When ordered AgScTe1.5Se0.5 (space group No. 7) is calculated with PET-OMAD-S (machine-learned potential), the bulk modulus is 34 GPa.

When CaMg5As4 (space group No. 164) (biaxial ε∥ = -1%, (0001) plane) is calculated with DFT (PBEsol), the calculated band gap is 1.0 eV.

When TiNiCu4Al2 (space group No. 47) (biaxial ε∥ = +1%, (010) plane) is calculated with hybrid DFT (HSE06), the calculated band gap is 0.0 eV.

We ran DFT (PBEsol) on Ti3MoAl2 (space group No. 164) (+1.5% [0001] uniaxial strain) and found that its volume is 16 Å³ per atom.

When YNi2B2 (space group No. 70) (+2% [001] uniaxial strain) is calculated with optB88-vdW, the density of states within about 0.2 eV of the Fermi level is 0.613 states/eV per atom.

When 2H-NbSe2 (space group No. 194) (ε = +2% along [11-20], all other strain components zero) is calculated with TPSS, the density of states within about 0.2 eV of the Fermi level is 0.969 states/eV per atom.

We ran TM on GaB5N3Sb3 (space group No. 8) and found that its density of states within about 0.4 eV of the Fermi level is 0.158 states/eV per atom.

We ran hybrid DFT (HSE06) on Mg5HgS4Se2 (space group No. 156) and found that its density is 3.457 g/cm³, its mean distance to the nearest neighbour is 2.477 Å, its lattice constant a is 4.122 Å, its lattice constant c is 19.85 Å and its mean distance from the Mg site to its 4 nearest neighbours is 2.498 Å.

When TiSnPt2S8 (space group No. 12) is calculated with DFT (r2SCAN), the hole mass (harmonic mean over directions) is 0.824 m_e.

We ran DFT (r2SCAN) on B7P3As2Sb2 (space group No. 160) and found that its lattice constant a is 3.412 Å, its lattice constant c is 58.58 Å, its density is 4.741 g/cm³ and its mean distance to the nearest neighbour is 2.037 Å.

We ran LDA+U on ordered Zr0.8Ti0.2S (space group No. 12) and found that its calculated band gap is 0.0 eV.

We ran PBEsol+DMFT on FeRh4ZnCd2 (space group No. 123) (in the unit cell of FeRh4ZnIn2) and found that its largest lasting moment of a d shell in the paramagnet is 2.987 μB and its largest instantaneous moment of a d shell is 3.120 μB.

We ran HSEsol on BaTeSe2 (space group No. 99) and found that its volume is 30 Å³ per atom.

When ScPd6Sn2 (space group P-62m) is calculated with r2SCAN-L, the calculated band gap is 0.0 eV.

We ran MACE-MPA-0 (machine-learned potential) on NaInAs (space group No. 12) and found that its bulk modulus is 27 GPa.

When TiMoS4 (space group P-6m2) is calculated with GFN1-xTB (tight binding) (remark: doubtful: it relaxed to a cell whose proportions differ from the given one's by over 8%), the volume is 18 Å³ per atom.